{"formula": "monoclinic Tl2HfCl6", "sg": "P21/c", "xc": "r2SCAN+rVV10", "volume [Å³/atom]": 27.1}